Calculated properties

crystal  space group  theory  volume [Å³ per atom]
CuAuSe₃  No. 62  r2SCAN  23.0